Calculated properties

When gaseous Au(PMe3) (name: (trimethylphosphine)gold) is calculated with binary-encounter-Bethe (BEB) theory on G0W0 levels//ωB97X-D3(BJ) (remark: not checked against measurements), the total electron impact ionisation cross-section at 8 eV is 0.829 Å², the total electron impact ionisation cross-section at 10 eV is 1.59 Å², the total electron impact ionisation cross-section at 12 eV is 2.98 Å², the total electron impact ionisation cross-section at 15 eV is 5.41 Å², the total electron impact ionisation cross-section at 20 eV is 10.1 Å² and the total electron impact ionisation cross-section at 30 eV is 16.3 Å².

When gaseous Y(NMe2)3 (name: tris(dimethylamido)yttrium) is calculated with binary-encounter-Bethe (BEB) theory on Hartree-Fock orbitals with an ωB97M-V threshold (remark: not checked against measurements), the total electron impact ionisation cross-section at 8 eV is 0.130 Å², the total electron impact ionisation cross-section at 10 eV is 1.00 Å², the total electron impact ionisation cross-section at 12 eV is 2.21 Å², the total electron impact ionisation cross-section at 15 eV is 4.72 Å², the total electron impact ionisation cross-section at 20 eV is 10.5 Å² and the total electron impact ionisation cross-section at 30 eV is 19.2 Å².

When gaseous TaCl2(NH2) (name: amidodichlorotantalum) is calculated with binary-encounter-Bethe (BEB) theory on G0W0 levels//ωB97X-D3(BJ) (remark: not checked against measurements; a ground state's spin is unsure; spin-contaminated), the total electron impact ionisation cross-section at 8 eV is 0.212 Å², the total electron impact ionisation cross-section at 10 eV is 0.796 Å², the total electron impact ionisation cross-section at 12 eV is 1.41 Å², the total electron impact ionisation cross-section at 15 eV is 3.54 Å², the total electron impact ionisation cross-section at 20 eV is 7.16 Å² and the total electron impact ionisation cross-section at 30 eV is 11.6 Å².

When gaseous ZrCp2 (name: bis(cyclopentadienyl)zirconium) is calculated with binary-encounter-Bethe (BEB) theory on G0W0 levels//ωB97X-D3(BJ) (remark: not checked against measurements), the total electron impact ionisation cross-section at 8 eV is 1.65 Å², the total electron impact ionisation cross-section at 10 eV is 3.49 Å², the total electron impact ionisation cross-section at 12 eV is 5.67 Å², the total electron impact ionisation cross-section at 15 eV is 9.54 Å², the total electron impact ionisation cross-section at 20 eV is 16.0 Å² and the total electron impact ionisation cross-section at 30 eV is 24.7 Å².

When gaseous Mo(CO)5(thf) (name: pentacarbonyl(tetrahydrofuran)molybdenum) is calculated with binary-encounter-Bethe (BEB) theory on Hartree-Fock orbitals with an ωB97M-V threshold (remark: not checked against measurements), the total electron impact ionisation cross-section at 8 eV is 0.163 Å², the total electron impact ionisation cross-section at 10 eV is 1.24 Å², the total electron impact ionisation cross-section at 12 eV is 2.31 Å², the total electron impact ionisation cross-section at 15 eV is 3.86 Å², the total electron impact ionisation cross-section at 20 eV is 8.33 Å² and the total electron impact ionisation cross-section at 30 eV is 17.3 Å².

We ran binary-encounter-Bethe (BEB) theory on Hartree-Fock orbitals with an ωB97M-V threshold on gaseous Hf(NiPr2)(OMe)3 (name: (diisopropylamido)trimethoxohafnium) (remark: not checked against measurements) and found that its total electron impact ionisation cross-section at 8 eV is 0.124 Å², its total electron impact ionisation cross-section at 10 eV is 0.566 Å², its total electron impact ionisation cross-section at 12 eV is 1.09 Å², its total electron impact ionisation cross-section at 15 eV is 3.72 Å², its total electron impact ionisation cross-section at 20 eV is 10.7 Å² and its total electron impact ionisation cross-section at 30 eV is 21.8 Å².

When gaseous Ag(dmae) (name: (2-dimethylaminoethoxo)silver) is calculated with binary-encounter-Bethe (BEB) theory on G0W0 levels//ωB97X-D3(BJ) (remark: not checked against measurements), the total electron impact ionisation cross-section at 8 eV is 0.0858 Å², the total electron impact ionisation cross-section at 10 eV is 0.789 Å², the total electron impact ionisation cross-section at 12 eV is 1.69 Å², the total electron impact ionisation cross-section at 15 eV is 4.07 Å², the total electron impact ionisation cross-section at 20 eV is 8.81 Å² and the total electron impact ionisation cross-section at 30 eV is 15.7 Å².

We ran binary-encounter-Bethe (BEB) theory on G0W0 levels//ωB97X-D3(BJ) on gaseous Ta(SH) (name: (sulfanyl)tantalum) (remark: not checked against measurements; a ground state's spin is unsure) and found that its total electron impact ionisation cross-section at 8 eV is 0.424 Å², its total electron impact ionisation cross-section at 10 eV is 1.68 Å², its total electron impact ionisation cross-section at 12 eV is 3.15 Å², its total electron impact ionisation cross-section at 15 eV is 5.26 Å², its total electron impact ionisation cross-section at 20 eV is 7.90 Å² and its total electron impact ionisation cross-section at 30 eV is 10.6 Å².

When gaseous Y(NMe2)2(OH) (name: bis(dimethylamido)(hydroxo)yttrium) is calculated with binary-encounter-Bethe (BEB) theory on G0W0 levels//ωB97X-D3(BJ) (remark: not checked against measurements), the total electron impact ionisation cross-section at 8 eV is 0.0691 Å², the total electron impact ionisation cross-section at 10 eV is 0.925 Å², the total electron impact ionisation cross-section at 12 eV is 2.22 Å², the total electron impact ionisation cross-section at 15 eV is 4.82 Å², the total electron impact ionisation cross-section at 20 eV is 10.3 Å² and the total electron impact ionisation cross-section at 30 eV is 17.7 Å².

We ran binary-encounter-Bethe (BEB) theory on G0W0 levels//ωB97X-D3(BJ) on gaseous TiCl(NH2) (name: amidochlorotitanium) (remark: not checked against measurements) and found that its total electron impact ionisation cross-section at 8 eV is 0.0516 Å², its total electron impact ionisation cross-section at 10 eV is 0.307 Å², its total electron impact ionisation cross-section at 12 eV is 0.978 Å², its total electron impact ionisation cross-section at 15 eV is 2.69 Å², its total electron impact ionisation cross-section at 20 eV is 5.18 Å² and its total electron impact ionisation cross-section at 30 eV is 8.25 Å².

When gaseous Nb(OEt)4 (name: tetraethoxoniobium) is calculated with binary-encounter-Bethe (BEB) theory on G0W0 levels//ωB97X-D3(BJ) (remark: not checked against measurements), the total electron impact ionisation cross-section at 8 eV is 0.273 Å², the total electron impact ionisation cross-section at 10 eV is 0.553 Å², the total electron impact ionisation cross-section at 12 eV is 1.82 Å², the total electron impact ionisation cross-section at 15 eV is 5.12 Å², the total electron impact ionisation cross-section at 20 eV is 12.9 Å² and the total electron impact ionisation cross-section at 30 eV is 24.4 Å².

We ran binary-encounter-Bethe (BEB) theory on G0W0 levels//ωB97X-D3(BJ) on gaseous Cr(PF3) (name: (trifluorophosphine)chromium) (remark: not checked against measurements) and found that its total electron impact ionisation cross-section at 8 eV is 0.571 Å², its total electron impact ionisation cross-section at 10 eV is 1.50 Å², its total electron impact ionisation cross-section at 12 eV is 2.29 Å², its total electron impact ionisation cross-section at 15 eV is 3.32 Å², its total electron impact ionisation cross-section at 20 eV is 4.89 Å² and its total electron impact ionisation cross-section at 30 eV is 7.66 Å².